Simulation summary

Task: estimate the r²SCAN result for Co-for-Mo substitution at the (112)[11̄0] symmetric tilt grain boundary in MoSi₂ with the C11b structure (solute on the most highly compressed Mo site, 0.82 nm² of boundary per solute atom) (remark: not checked against measurements).
Answer: segregation energy relative to a substitutional site in bulk MoSi₂ (negative = favorable segregation) -0.57 eV